Task: estimate the r2SCAN result for Hg replacing Zn (site 2 of 2) in Sr4Pd5Zn3 intermetallic (P-6m2, hexagonal) (1 out of 9).
Answer: lattice constant a 4.441 Å, lattice constant c 16.85 Å, mean distance from the doped site to its 3 nearest neighbours 2.718 Å and change in volume per atom 0.837 %

Task: estimate the r2SCAN result for Se replacing S (site 2 of 6) in cadmium mercury sulfide (Cd2HgS3) (Cm, monoclinic) (1 out of 18).
Answer: lattice constant a 15.42 Å, lattice constant b 4.186 Å, lattice constant c 9.944 Å, mean distance from the doped site to its 4 nearest neighbours 2.640 Å and change in volume per atom 0.729 %